Si(100)-p(2×2) + 5.1 I/nm², adsorbed on the bare buckled-dimer surface, reaction 1/2 I2(g) → I(surface), simulation cell with a 1.18 nm² cross-section parallel to the surface by RPA@PBEsol//r2SCAN+rVV10 (remark: r2SCAN+rVV10 missed its lab check on metals) -> mean reaction energy (from zero up to this coverage) -1.88 eV
GaAs(110) surface carrying 22.2 adsorbed fluorine atoms per nm², with no adsorbates beforehand, reaction 1/2 F2(g) → F(surface), simulation cell with a 1.35 nm² cross-section parallel to the surface by r2SCAN+rVV10 (remark: this method missed its lab check on metals; a rebuilt layer, which a real surface needn't reach) -> mean reaction energy (from zero up to this coverage) -3.43 eV, mean reaction energy (from 17.7 per nm² up to this coverage) -3.37 eV
Ge(100)-(2×1)-Cl with Cl–Ge–Ge–Cl dimers, after uptake of 18.8 O per nm², reaction 1/2 O2(g) → O(surface), simulation cell with a 1.28 nm² cross-section parallel to the surface by r2SCAN+rVV10 (remark: this method missed its lab check on metals; a rebuilt layer, which a real surface needn't reach) -> mean reaction energy (from zero up to this coverage) -2.56 eV, mean reaction energy (from 12.5 per nm² up to this coverage) -2.54 eV
initially bare Al(100), after adsorbing 18.9 S per nm², reaction 1/2 S2(g) → S(surface), 1.27 nm² cell by rev-vdW-DF2//r2SCAN+rVV10 (remark: r2SCAN+rVV10 missed its lab check; a rebuilt layer, which a real surface needn't reach) -> mean reaction energy (from zero up to this coverage) -2.60 eV, mean reaction energy (from 12.6 per nm² up to this coverage) -2.65 eV